DFT results

| crystal | symmetry | system | method | remark | top zone-centre optical mode [cm^-1] |
|---|---|---|---|---|---|
| GaO6V2 | No. 12 | - | SevenNet-l3i5 (machine-learned potential) | without LO-TO splitting | 777 |
| AlPdSr2 | No. 160 | - | DFT (LDA) | without LO-TO splitting | 301 |
| Hg2Pb2Se5Sn | No. 160 | - | PET-MAD-S 1.6 (machine-learned potential) | without LO-TO splitting | 150 |
| Ge2Ni | No. 225 | - | DFT (r2SCAN) | without LO-TO splitting | 204 |
| GaLaNi2 | No. 194 | - | hybrid DFT (HSE06) | without LO-TO splitting | 231 |
| MnFeGa | Pnma | - | DFT (r2SCAN) | without LO-TO splitting | 288 |
| C7H8N4Se | No. 4 | - | rVV10 | without LO-TO splitting | 3164 |
| ZrPtSSe3 | Pm | - | rVV10 | without LO-TO splitting | 365 |
| LuNbS4 | No. 15 | - | SevenNet-0 (machine-learned potential) | without LO-TO splitting | 425 |
| ordered Ga0.25Al0.75P | No. 215 | - | DFT-PBEsol | without LO-TO splitting | 434 |
| C12H16Cl4N2O6Pt | P-1 | at 2 GPa | HSE06+D3(BJ) | without LO-TO splitting | 3709 |
| Ba2Cd4InSi3 | P-4m2 | - | hybrid DFT (HSE06) | without LO-TO splitting | 300 |